Compound  Space group  Functional  Result
AuNa$_5$Se$_{12}$  P2$_1$  r²SCAN+rVV10  nearest neighbours (Se–Se) 2.36 Å; nearest neighbours (Au–Se) 2.51 Å; nearest neighbours (Na–Se) 2.82 Å
CrK$_2$RbH$_6$  Fm$\bar{3}$m  r²SCAN  nearest neighbours (Cr–H) 1.73 Å; nearest neighbours (Rb–H) 2.60 Å; nearest neighbours (K–H) 3.10 Å
Co$_2$YSiP  I4mm  r²SCAN  nearest neighbours (Co–P) 2.23 Å; nearest neighbours (Co–Si) 2.26 Å; nearest neighbours (Y–P) 3.00 Å
Ga2GeTe4  I-42m  r²SCAN+rVV10  nearest neighbours (Ga–Te) 2.65 Å; nearest neighbours (Ge–Te) 2.88 Å
Zn$_3$Rh$_2$La$_2$  C2/m  r²SCAN  nearest neighbours (Rh–Zn) 2.55 Å; nearest neighbours (La–Rh) 2.79 Å
Cu$_2$EuKF$_8$  I422  r²SCAN+U  nearest neighbours (Cu–F) 1.89 Å; nearest neighbours (Eu–F) 2.33 Å; nearest neighbours (K–F) 2.62 Å
LiTl2AuTe2  Ibam  r²SCAN+rVV10  nearest neighbours (Li–Te) 2.79 Å; nearest neighbours (Au–Te) 2.88 Å; nearest neighbours (Tl–Te) 3.34 Å
Pt$_2$VNb  P4/mmm  r²SCAN  nearest neighbours (Nb–V) 2.74 Å; nearest neighbours (Pt–Pt) 2.74 Å
Zn$_2$PtCa  Cmcm  r²SCAN  nearest neighbours (Pt–Zn) 2.61 Å; nearest neighbours (Ca–Pt) 2.89 Å
Ga$_3$Mo  C2/m  r²SCAN  nearest neighbours (Mo–Ga) 2.56 Å; nearest neighbours (Ga–Ga) 2.58 Å
Ba2VO2F5  P-1  r²SCAN  nearest neighbours (V–O) 1.63 Å; nearest neighbours (V–F) 1.88 Å; nearest neighbours (Ba–F) 2.48 Å
GaZn$_4$Cu$_3$La$_2$  P$\bar{4}$m2  r²SCAN  nearest neighbours (Cu–Zn) 2.45 Å; nearest neighbours (Zn–Ga) 2.53 Å; nearest neighbours (La–Zn) 3.25 Å